## NiIn$_{16}$Sn$_{16}$O$_{55}$ (space group P-43m, cubic)
r²SCAN results
ΔE$_f$: -1.69 eV/atom

## KHf2Sb2O (space group P4/mbm)
r²SCAN results
ΔE$_f$: -1.38 eV/atom

## 15R-ZnS
HSE06+D3 results
ΔE$_f$: -0.96 eV/atom
experiment: ZnS (sphalerite, F-43m): formation enthalpy = -206 kJ/mol (298 K)

## Ni$_{17}$Cd$_6$Sn$_3$ (space group P-3, trigonal)
r²SCAN results
ΔE$_f$: 0.04 eV/atom

## Rb$_4$CaY$_2$HfO$_8$ (space group Cmce, orthorhombic)
r2SCAN+rVV10 results
ΔE$_f$: -2.94 eV/atom

## LiBe$_2$BO$_4$ (space group I-4, tetragonal)
r²SCAN results
ΔE$_f$: -2.68 eV/atom

## In$_7$GeCAs$_7$S$_{32}$ (space group P1, triclinic)
r²SCAN results
ΔE$_f$: -0.25 eV/atom

## FeNi$_4$Zn$_2$B$_2$As (space group P4/mbm, tetragonal)
r²SCAN results
ΔE$_f$: -0.15 eV/atom

## CsThIr$_3$Ge$_3$ (space group P4/nmm, tetragonal)
r2SCAN+rVV10 results
ΔE$_f$: -0.61 eV/atom

## InAlF4 (space group Cmcm)
r²SCAN results
ΔE$_f$: -3.18 eV/atom

## HfPt (space group P6$_3$/mmc, hexagonal)
r²SCAN results
ΔE$_f$: -0.98 eV/atom
experiment: HfPt (phase not stated): formation enthalpy = -226.7 kJ/mol (crystal structure not reported)

## rock-salt ZrS (space group Fm-3m, cubic)
r²SCAN results
ΔE$_f$: -1.56 eV/atom

## Cs$_2$Na$_2$SnSi$_{11}$As$_8$P$_4$ (space group Pm, monoclinic)
r²SCAN results
ΔE$_f$: -0.30 eV/atom

## BaCaAgIO$_6$ (space group Cm, monoclinic)
HSE results
ΔE$_f$: -1.47 eV/atom

## Y4Rh3Pt9 (space group R-3)
r²SCAN results
ΔE$_f$: -0.92 eV/atom

## Re$_3$MnIr$_4$ (space group Pmm2, orthorhombic)
r²SCAN results
ΔE$_f$: -0.28 eV/atom